DFT results

| compound | space group | system | theory | remark | result |
|---|---|---|---|---|---|
| MgZnO2 | R-3m, No. 166 | N-on-O substitution, 1 out of 14 | DFT (PBEsol) | - | substitution energy E_sub 5.11 eV |
| Sn2Si4C5Ge | Cm, No. 8 | B-on-Si substitution (site 1 of 4), 1 out of 12 | PBEsol+D3(BJ) | doubtful: it includes the strain energy of another functional's geometry | substitution energy E_sub 0.34 eV |
| Mg3ZnO4 | P4/mmm | (110) surface, 10.6 Å film | PBE+D3(BJ) | - | EA 2.39 eV |
| PtTe(11-20) surface | R-3m, No. 166 | 7.9 Å slab | PW91 | doubtful: it includes the strain energy of another functional's geometry | γ_surf 0.79 J/m² |
| FeOCl-type zirconium nitride bromide | - | neutral missing Br atom, 24-atom supercell, elemental reference states | DFT-LDA | doubtful: it includes the strain energy of another functional's geometry | defect formation enthalpy ΔHf 4.09 eV |
| InAlN2(11-20) surface | R3m, No. 160 | 6.7 Å slab | DFT (PBE) | - | VBM depth below vacuum 5.26 eV |
| Be2YTaSi2 | P-3m1 | Lu substituting for Y, 1 in 4 | DFT (PBEsol) | - | lattice constant a 3.703 Å; length of lattice vector c 7.273 Å; avg. dopant–NN distance (12 neighbors) 2.926 Å; relative variation of the volume per atom -0.792 % |
| ZnGeBr6 | R3, No. 146 | two-dimensional structure, 2L | PBEsol+D3 | - | VBM depth below vacuum 6.79 eV |
| TiMoTe4 | - | Bi-on-Ti substitution in a sheet, 16.7% Bi doping | DFT (PBEsol) | - | vertical height h between the lowest and highest atoms 4.469 Å; avg. dopant–NN distance (8 neighbors) 3.114 Å; ΔA_atom/A_atom 1.964 % |
| TaW3Se8 | Pmm2, No. 25 | - | PBE+D3(BJ) | - | lattice constant a 3.314 Å; lattice parameter b 12.66 Å; length of lattice vector c 5.746 Å |
| CsHClF(010) surface | Ima2, No. 46 | 6.9 Å slab | DFT (PBEsol) | - | EA 1.63 eV |
| InGaN2 | Cm, No. 8 | neutral missing Ga atom (site 2 of 3), 36-atom host supercell | DFT-LDA | - | total spin moment per cell 2.924 Bohr magnetons; largest atomic spin magnetic moment 0.731 Bohr magnetons |
| In3Al2GaN6 | Cm, No. 8 | C-on-N substitution (site 4 of 4), 1 out of 24 | DFT (PBEsol) | doubtful: the moment doesn't fit the electron count, so bands are partly filled on this k-mesh | total spin moment per cell 0.784 Bohr magnetons; largest atomic spin magnetic moment 0.188 Bohr magnetons |
| perovskite barium metastannate | - | neutral missing Sn atom, 35-atom host supercell | DFT-LDA | - | total spin moment per cell 4 Bohr magnetons; largest atomic spin magnetic moment 0.389 Bohr magnetons |
| 1T-hafnium(IV) selenide | - | two-dimensional structure, 2L | rev-vdW-DF2 | - | VBM depth below vacuum 5.63 eV |
| Mg2CdZn3O6 | Pmmm, No. 47 | - | DFT (PBEsol) | - | CBM effective mass 0.20 m0 |
| Ca3SiN | Pm-3m, No. 221 | - | DFT (PBEsol) | - | bulk modulus K 62 GPa |
| Al2SeS | Pmn21 | (100) surface, 9.4 Å film | DFT-LDA | - | EA 4.37 eV |
| InGa2PSb2 | Imm2, No. 44 | neutral missing Ga atom (next to 2 P and 2 Sb), 30-atom supercell, elemental reference states | PBE+D3(BJ) | doubtful: it includes the strain energy of another functional's geometry | defect formation enthalpy ΔHf 2.08 eV |
| zirconium titanate(100) surface | C2/m, No. 12 | 12.1 Å slab | DFT-LDA | doubtful: it includes the strain energy of another functional's geometry | γ_surf 0.97 J/m² |
| InGaSe2 | P6_3mc, No. 186 | - | PBE+D3(BJ) | - | lattice constant a 3.892 Å; length of lattice vector c 16.41 Å; mass per unit volume 5.282 g cm⁻³; average nearest-neighbor distance ⟨dNN⟩ 2.571 Å; average layer spacing d_avg 8.206 Å |
| bismuth antimonide(11-20) surface | R3m, No. 160 | 11.2 Å slab | DFT (PBEsol) | doubtful: it includes the strain energy of another functional's geometry | γ_surf 0.47 J/m² |
| WMoN2(11-20) surface | P3m1, No. 156 | 5.6 Å slab | DFT (r2SCAN) | - | work function Φ 4.35 eV |
| TiSnS4 | - | (110) surface slab, ~8 Å thick, indexed on the ordered crystal's axes, outermost S replaced by Te | hybrid DFT (HSE06) | - | EA 5.25 eV |
| CuAl5(001) surface | P2/m, No. 10 | 13.3 Å slab | PET-MAD-S 1.6 (machine-learned potential) | - | γ_surf 0.98 J/m² |
| wurtz-stannite Li2CdSnS4 | - | Cl-on-S substitution (site 2 of 3), 1 out of 16 | PBEsol+D3 | - | total spin moment per cell 1 Bohr magnetons; largest atomic spin magnetic moment 0.323 Bohr magnetons |
| Ga2TeSe | Cm | - | PBE+D3(BJ) | - | CBM effective mass 0.16 m0 |
| silver(I) nitrite | Imm2, No. 44 | two-dimensional structure, 2L | LAK | - | VBM depth below vacuum 6.74 eV |
| cadmium monoxide(001) surface | Fm-3m, No. 225 | 4.7 Å slab | DFT (PBE) | - | EA 4.90 eV |
| Sr2TiNbO6 | I4/m | neutral O vacancy (6-fold site), 30-atom cell, from the pure elements | DFT (PBE) | - | defect formation enthalpy ΔHf 6.08 eV |
| HfZrCN | P2_1/m, No. 11 | - | DFT (PBEsol) | - | lattice constant a 5.616 Å; lattice parameter b 3.240 Å; length of lattice vector c 5.621 Å; mass per unit volume 10.19 g cm⁻³; average nearest-neighbor distance ⟨dNN⟩ 2.279 Å; lattice parameter β (conventional cell) 109.5 ° |
| Mg4ZnO5(100) surface | C2/m, No. 12 | 12.9 Å slab | DFT (PBEsol) | - | computed direct band gap 0.264 eV |